First-principles data

r2SCAN run on intermetallic V₇Sn in No. 139, 119Sn Mössbauer spectroscopy finished: Sn Mössbauer isomer shift with respect to CaSnO₃ or SnO₂ = 1.40 mm/s, Sn Mössbauer ΔEQ = -0.27 mm/s, electric field gradient Vzz at Sn = 3.28 ×10²¹ V/m², Sn quadrupolar asymmetry parameter ηQ = 0.14
r2SCAN run on manganese nickel antimonide (MnNi₁₂Sb₃) in No. 123 finished: Mn–Ni nearest-neighbor distance = 2.51 Å, Ni–Ni nearest-neighbor distance = 2.51 Å, Ni–Sb nearest-neighbor distance = 2.59 Å
r2SCAN run on intermetallic Sc₂Mg₃Ag₄ in No. 164 finished: N(EF) = 0.57 per eV per atom
r2SCAN run on intermetallic Zr₂AgZn in No. 123 finished: ΔHf = -0.14 eV atom⁻¹
r2SCAN+rVV10 run on Rb2PbCl4F2 in C2/m finished: volume per atom = 25.1 Å3/atom
r2SCAN+rVV10 run on nickel rhodium telluride (NiRhTe₄) in No. 10 finished: stiffness coefficient c46 = 7.6 GPa
r2SCAN run on lithium calcium nitride (Li₂Ca₃N₆) in No. 51 finished: plasma energy ħω_p = 2.07 eV, rms Fermi velocity ⟨v_F²⟩^(1/2) = 2.81 ×10⁵ m/s, figure of merit ρ0λ = 36.8 ×10⁻¹⁶ Ω m², minimum plasma energy ħω_p = 1.22 eV, plasma frequency along the direction where it is highest = 3.14 eV, product of resistivity and electron mean free path along the most favourable axis = 17.1 ×10⁻¹⁶ Ω m²
r2SCAN run on intermetallic BaPdAl₄ in No. 51 finished: bulk modulus B0 = 56 GPa